DFT results

At the r²SCAN level, tetragonal Ti2NiLi5 in I4/mmm, tetragonal shows a ρ_calc of 2.585 g/cm^3, an average nearest-neighbour interatomic distance of 2.609 Å, a unit-cell edge length a of 3.690 Å, a unit cell dimension c of 17.85 Å and a mean bond length between the Li site and its 12 nearest neighbours of 2.775 Å. At the r²SCAN level, trigonal AcAgSO6 in P312, trigonal shows a ρ_calc of 6.465 g/cm^3, an average nearest-neighbour interatomic distance of 1.816 Å, a unit-cell edge length a of 5.223 Å, a unit cell dimension c of 5.034 Å and a mean bond length between the S site and its 6 nearest neighbours of 1.664 Å. At the r²SCAN level, trigonal Ga4Al4Sb5As3 in P3m1, trigonal shows a ρ_calc of 4.736 g/cm^3, an average nearest-neighbour interatomic distance of 2.560 Å, a unit-cell edge length a of 4.215 Å, a unit cell dimension c of 27.81 Å and a mean bond length between the Sb site and its 4 nearest neighbours of 2.630 Å. According to GGA-PBEsol, tetragonal UAg2Si2 in I4/mmm, tetragonal has a ρ_calc of 9.607 g/cm^3, an average nearest-neighbour interatomic distance of 2.551 Å, a unit-cell edge length a of 4.014 Å, a unit cell dimension c of 10.94 Å and a mean bond length between the Ag site and its 4 nearest neighbours of 2.562 Å. According to r²SCAN, tetragonal Au3BiTe4 in I4/mmm, tetragonal has a ρ_calc of 10.33 g/cm^3, an average nearest-neighbour interatomic distance of 2.890 Å, a unit-cell edge length a of 5.987 Å, a unit cell dimension c of 11.75 Å and a mean bond length between the Au site and its 6 nearest neighbours of 2.961 Å. According to GGA-PBEsol, tetragonal Y6Co4AgAu in I4/mmm, tetragonal has a ρ_calc of 7.647 g/cm^3, an average nearest-neighbour interatomic distance of 2.889 Å, a unit-cell edge length a of 4.706 Å, a unit cell dimension c of 21.06 Å and a mean bond length between the Co site and its 14 nearest neighbours of 3.085 Å. At the GGA-PBEsol level, RbCuGeF6 in P312 shows a ρ_calc of 3.677 g/cm^3, an average nearest-neighbour interatomic distance of 1.976 Å, a unit-cell edge length a of 5.498 Å, a unit cell dimension c of 5.791 Å and a mean bond length between the Cu site and its 6 nearest neighbours of 2.225 Å. According to r²SCAN, rhombohedral Fe2NiB3 in R32, rhombohedral (remark: doubtful: a missing or small moment may come from starting with too little spin, or none) has a ρ_calc of 6.799 g/cm^3, an average nearest-neighbour interatomic distance of 2.017 Å, a unit-cell edge length a of 4.727 Å, a unit cell dimension c of 7.678 Å and a mean bond length between the Ni site and its 6 nearest neighbours of 2.046 Å. According to rev-vdW-DF2, In3GaTeSe3 in Pm (Pm order with 28% unlike pairs) has a ρ_calc of 5.349 g/cm^3, an average nearest-neighbour interatomic distance of 2.659 Å, a unit-cell edge length a of 7.038 Å, a length of lattice vector b of 4.073 Å, a unit cell dimension c of 17.05 Å and a lattice angle β of the conventional cell of 98.55 °. According to GGA-PBEsol, tetragonal RuNi2Pt2Pd in I4mm, tetragonal has a ρ_calc of 15.00 g/cm^3, an average nearest-neighbour interatomic distance of 2.591 Å, a unit-cell edge length a of 3.762 Å and a unit cell dimension c of 22.37 Å. At the GGA-PBEsol level, Gd3Pb7 in Cmmm shows a ρ_calc of 11.47 g/cm^3, an average nearest-neighbour interatomic distance of 3.214 Å, a unit-cell edge length a of 4.533 Å, a length of lattice vector b of 26.80 Å, a unit cell dimension c of 4.582 Å and a mean bond length between the Pb site and its 12 nearest neighbours of 3.425 Å. According to GGA-PBEsol, MnAgCuAl in F-43m (+1% biaxial strain in the (001) plane) has a ρ_calc of 7.454 g/cm^3, an average nearest-neighbour interatomic distance of 2.637 Å, a minimum distance from Ag to its nearest neighbors of 2.637 Å, a longest center-to-vertex distance in the Ag coordination polyhedron of 2.637 Å and a relative change in the (001) interplanar spacing of -1.746 %. According to r²SCAN, orthorhombic MgHg4Zn2Se7 in Imm2, orthorhombic has a ρ_calc of 6.624 g/cm^3, an average nearest-neighbour interatomic distance of 2.574 Å, a unit-cell edge length a of 4.223 Å, a length of lattice vector b of 4.229 Å, a unit cell dimension c of 42.40 Å and a mean bond length between the Se site and its 4 nearest neighbours of 2.602 Å. Experiment gives unstrained AuCu (tetra-auricupride, P4/mmm) a density of 15.03 g/cm³. At the r²SCAN level, AuCu in Pm-3m (-1.2% biaxial strain in the (001) plane) shows a ρ_calc of 14.82 g/cm^3, an average nearest-neighbour interatomic distance of 2.668 Å, a minimum distance from Au to its nearest neighbors of 2.668 Å, a longest center-to-vertex distance in the Au coordination polyhedron of 2.668 Å and a relative change in the (001) interplanar spacing of 2.972 %. According to r²SCAN, monoclinic InAl5N5Sb in Cm, monoclinic has a ρ_calc of 4.254 g/cm^3, an average nearest-neighbour interatomic distance of 1.953 Å, a unit-cell edge length a of 10.79 Å, a length of lattice vector b of 3.196 Å, a unit cell dimension c of 10.79 Å and a lattice angle β of the conventional cell of 112.1 °. At the r2SCAN+rVV10 level, monoclinic W2Sn3Se10 in C2/m, monoclinic shows a ρ_calc of 6.789 g/cm^3, an average nearest-neighbour interatomic distance of 2.583 Å, a unit-cell edge length a of 34.03 Å, a length of lattice vector b of 3.641 Å, a unit cell dimension c of 5.980 Å and a lattice angle β of the conventional cell of 92.22 °. According to HSE, tetragonal Sr2ZrO2Se2 in I4/mmm, tetragonal has a ρ_calc of 5.275 g/cm^3, an average nearest-neighbour interatomic distance of 2.522 Å, a unit-cell edge length a of 4.233 Å, a unit cell dimension c of 16.04 Å and a mean first-shell distance ⟨R⟩ for the Se site of 2.707 Å. At the GGA-PBEsol level, tetragonal MnNi5Al in P4/mmm, tetragonal (remark: not the ground state) shows a ρ_calc of 7.572 g/cm^3, an average nearest-neighbour interatomic distance of 2.422 Å, a unit-cell edge length a of 3.484 Å, a unit cell dimension c of 6.784 Å and a mean first-shell distance ⟨R⟩ for the Ni site of 2.513 Å. At the r²SCAN level, SrCu3Al2 in P6/mmm shows a ρ_calc of 5.390 g/cm^3, an average nearest-neighbour interatomic distance of 2.639 Å, a unit-cell edge length a of 5.448 Å, a unit cell dimension c of 3.982 Å and a mean bond length between the Cu site and its 8 nearest neighbours of 2.631 Å. At the GGA-PBEsol level, TlCaSbBr6 in P312 shows a ρ_calc of 4.348 g/cm^3, an average nearest-neighbour interatomic distance of 2.862 Å, a unit-cell edge length a of 7.307 Å, a unit cell dimension c of 6.985 Å and a mean bond length between the Ca site and its 6 nearest neighbours of 2.875 Å. At the r²SCAN level, cubic MgMnRh2 in Fm-3m, cubic (remark: not the ground state) shows a ρ_calc of 8.282 g/cm^3, an average nearest-neighbour interatomic distance of 2.648 Å, a unit-cell edge length a of 6.114 Å and a mean bond length between the Mn site and its 8 nearest neighbours of 2.648 Å. According to r²SCAN, Nb6Co7 mu phase has a ρ_calc of 8.912 g/cm^3, an average nearest-neighbour interatomic distance of 2.551 Å, a unit-cell edge length a of 4.868 Å, a unit cell dimension c of 26.42 Å and a mean first-shell distance ⟨R⟩ for the Co site of 2.626 Å. According to r2SCAN+rVV10, monoclinic Nb4Te5S3 in Cm, monoclinic has a ρ_calc of 6.194 g/cm^3, an average nearest-neighbour interatomic distance of 2.595 Å, a unit-cell edge length a of 27.46 Å, a length of lattice vector b of 3.548 Å, a unit cell dimension c of 6.117 Å and a lattice angle β of the conventional cell of 95.78 °. At the r²SCAN level, tetragonal Co2Ag2Cu3 in I4mm, tetragonal shows a ρ_calc of 9.451 g/cm^3, an average nearest-neighbour interatomic distance of 2.570 Å, a unit-cell edge length a of 2.664 Å, a unit cell dimension c of 25.95 Å and a mean bond length between the Ag site and its 12 nearest neighbours of 2.725 Å.